Compound	System	Functional	Remark	Stable charge with the Fermi level at the VBM of ZnO [e]	Stable charge with the Fermi level at the CBM of ZnO [e]
V_O defect in the vicinity of the interface between a-Al$_2$O$_3$ and the (11-20) surface of ZnO	d = 3.9 Å from interface 2 into ZnO, NN: 4 Zn	TASK	one site in one model; shallow levels aren't counted	2	0.00